| compound | case | functional | Ge-O distance at the transition state (a bond that the reaction forms) [Å] | Ge-H distance at the transition state (a bond that the reaction forms) [Å] | O-H distance at the transition state (a bond that the reaction breaks) [Å] | Ge-Ge distance at the transition state (a bond that the reaction breaks) [Å] |
|---|---|---|---|---|---|---|
| Ge(111) with a single hydrogen atom chemisorbed on each first-layer germanium atom | etch step (*Ge)GeH(OH)2 + H2O(g) → *GeH + GeH(OH)3(g) (H2O breaking the last Ge-Ge back bond), 1.25 nm² cell | r2SCAN+rVV10 | 1.96 | 2.17 | 1.04 | 3.24 |